At the v2-sregTM level, ordered Sn0.5Si0.125Ge0.375 [R3m, #160] shows a density of states within about 0.2 eV of the Fermi level of 0.108 states/eV per atom. According to MS2, Ta2Si3C4Ge [I-4m2, #119] (under biaxial strain of -1.5% in the (110) plane) has a density of states within about 0.2 eV of the Fermi level of 0.520 states/eV per atom. At the PBEsol level, InBP2 [R3m, #160] (+2.4% strain applied along the [1-100] axis) shows a density of states within about 0.2 eV of the Fermi level of 0.084 states/eV per atom, an energy relative to the unstrained cell of 2.671 meV/atom and a uniaxial stress, positive in tension of 2.104 GPa. According to r²SCAN, Pt5PdGe2Si [Amm2, #38] has a density of states within about 0.2 eV of the Fermi level of 0.212 states/eV per atom.